Simulation summary

Calculations on In<sub>2</sub>AlPAs<sub>2</sub> [P1] with GGA-PBEsol yield a unit-cell edge length a of 4.157 Å, a unit-cell parameter b of 7.181 Å and a length of lattice vector c of 10.98 Å.
With WC, we obtain for a Co<sub>3</sub>Ag<sub>2</sub>Al(100) slab [C2/m] (8.1 Å film) (remark: doubtful: it includes the strain energy of another functional's geometry) a surface energy σ of 2.04 J/m^2.
With GGA-PBEsol, we obtain for Nb<sub>2</sub>Co<sub>3</sub>Zn<sub>2</sub> [R-3m] a density of states within about 0.2 eV of the Fermi energy of 0.502 states/eV per atom, a spin polarization near the Fermi level of 19.05 % and a highest spin moment of any atom of 0.852 μ_B.
With GGA-PBEsol, we obtain for Sb incorporated on the Te sublattice (site 2 of 4) in Cd<sub>5</sub>ZnSe<sub>2</sub>Te<sub>4</sub> [P3m1] (1 in 16) (remark: doubtful: the moment doesn't fit the electron count, so bands are partly filled on this k-mesh) a calculated energy gap between occupied and unoccupied states of 0.000 eV.